Calculated properties

1. cesium nickel copper phosphide (Cs2Ni2Cu4P5) (space group I4/mmm), (001) surface, spin-paired calculation: DFT-PBEsol E_surf 0.3 J/m2
2. Ba4HfBi4 intermetallic (space group P-43n), (110) surface: r2SCAN+rVV10 E_surf 0.8 J/m2
3. Si4O13P2 (space group P1), (010) surface: DFT-r2SCAN E_surf 0.4 J/m2
4. YLa3Si4O13 (space group P-1), (100) surface: DFT-r2SCAN E_surf 0.8 J/m2
5. Cu27Se16 (space group P2), (011) surface: DFT-r2SCAN E_surf 0.4 J/m2
6. half-Heusler ScAuSn (space group F-43m), (100) surface: DFT-r2SCAN (remark: may be polar) E_surf 1.5 J/m2
7. hafnium niobium silicide (Hf2NbSi2) (space group P4/mbm), (221) surface: DFT-r2SCAN E_surf 2.4 J/m2
8. ordered Ga0.4Al0.6Sb (space group Imm2), (110) surface: r2SCAN+rVV10 (remark: may be polar) E_surf 0.9 J/m2
9. Tl2ZnO4 (space group Fd-3m), (100) surface: DFT-r2SCAN E_surf 0.8 J/m2
10. Al7GaLa7PbO24 (space group P1), (01-2) surface: DFT-r2SCAN (remark: may be polar) E_surf 1.6 J/m2
11. Os2WAl intermetallic (space group Fm-3m), (111) surface: r2SCAN+rVV10 E_surf 2.8 J/m2
12. chrysoberyl (beryllium aluminium oxide), (100) surface: DFT-r2SCAN E_surf 2.2 J/m2
13. W2ZnSrNa8N8 (space group P1), (101) surface: DFT-r2SCAN (remark: perhaps lowered by a distortion) E_surf 0.5 J/m2
14. KAu3Ga4 intermetallic (space group P4/mmm), (113) surface: DFT-r2SCAN (remark: perhaps lowered by a distortion) E_surf 0.6 J/m2
15. calcium metagermanate (space group R-3), (2-1-13) surface: DFT-r2SCAN E_surf 0.8 J/m2
16. Cs6Pb5InBr18 (space group P1), (-111) surface: r2SCAN+rVV10 (remark: perhaps lowered by a distortion) E_surf 0.3 J/m2
17. Co8Nb5Ti3Li3Si8 (space group Amm2), (031) surface, spin-paired calculation: DFT-r2SCAN (remark: may be polar) E_surf 2.4 J/m2
18. mercury niobium sulfide (HgNb7S16) (space group P2/c), (001) surface: r2SCAN+rVV10 E_surf 0.2 J/m2
19. Nd3BeAlS7 (space group P63), (10-10) surface: DFT-r2SCAN E_surf 0.7 J/m2
20. gold niobium telluride (Au3NbTe4) (space group P-43m), (100) surface: r2SCAN+rVV10 E_surf 0.5 J/m2
21. CaPbGe (space group Cmcm), (010) surface: DFT-r2SCAN E_surf 0.3 J/m2
22. Ga2Mg21Ca11Li2O36 (space group P3m1), (10-10) surface: DFT-r2SCAN (remark: may be polar) E_surf 1.9 J/m2
23. strontium yttrium protactinium oxide (Sr2YPaO6) (space group P21/c), (001) surface: DFT-r2SCAN E_surf 1.1 J/m2
24. titanium tantalum silicide (TiTa3Si2) (space group F222), (113) surface: DFT-r2SCAN E_surf 2.8 J/m2